Compound & System & Functional & C–H distance in the transition state, breaking bond [Å] & Rigid-slab imaginary frequency at the first-order saddle point, given as a positive number [1/cm] & Transition-state net Bader charge of the adsorbate [e] & ΔE$_{ZPE}$‡ for the forward reaction [eV] \\
\hline
elementary step cyclo[C(CHC)CHCHCHCHCH]* → cyclo[C(CHC)CHCCHCHCH]* + H* on the Ru(10$\bar{1}$1) surface & - & rev-vdW-DF2 & 1.64 & 866 & -1.21 & -0.21 \\
the reaction CH2C* → CHC* + H* on Rh(111) precovered with 6.0 CO per nm² & 1.01 nm² cell & rev-vdW-DF2 & 1.64 & 838 & -0.28 & -0.17 \\
reaction Mo(N(CH3)2)4* → Mo(CH3NCH2)(N(CH3)2)3* + H* on Mo(110) precovered with 4.6 NH per nm² & cell cross-section 1.75 nm^2 & rev-vdW-DF2 & 1.51 & 1051 & -0.95 & -0.16 \\
dissociation of adsorbed CCHCHCHC(C)O into adsorbed CCHCHCC(C)O and H on Ir(211) & - & rev-vdW-DF2 & 1.43 & 785 & -0.83 & -0.15 \\